Computed values

HSE06 on r²SCAN geometries run on amorphous InGaZnO4, O atom (bonded to 1 Ga and 2 Zn; to 1 Ga and 3 Zn without the defect; 3.87 Å from the defect) at an O vacancy (charge 0; the missing O was bonded to 1 In, 1 Ga and 2 Zn; nearest metals Ga at 1.7 Å, Zn at 1.8 Å, Zn at 2.3 Å, In at 2.4 Å and Zn at 3.2 Å) (remark: such values missed their lab check; a learned potential made the glass) finished: nuclear quadrupole coupling constant C_Q of ¹⁷O = 5.55 MHz